## α-cristobalite SiO2(101) slab with single (Q3) silanols at a coverage of 4.9 nm⁻², C atom (in a molecule with no bond to the surface; bonded to N and 3 C; one of 2 alike) of intact adsorbed Mo(NtBu)2(NMe2)2, 0.61 nm⁻² coverage
PBEsol ΔSCF on r2SCAN+rVV10 geometries results
remark: its lab check passed, but had no case like this
core-level C 1s binding energy (from the vacuum level of the adsorbate-free surface, calibrated to one measured line): 291.62 eV